With r2SCAN, we obtain for Be substituting for Ga adjacent to B substituting for Ga in α-gallium nitride (charge 0, Cs symmetry, local vibrational mode: the 5th highest of 11, in a phonon gap) a mode kinetic energy fraction on N at 1.60 Å from the defect's B of 0.23, a mode kinetic energy fraction on N at 1.65 Å from the defect's B of 0.14, a mode kinetic energy fraction on N at 1.66 Å from the defect's B of 0.13, a mode kinetic energy fraction on the defect B of 0.11, a mode kinetic energy fraction on N at 1.67 Å from the defect's B of 0.10 and a mode kinetic energy fraction on the defect Be of 0.08.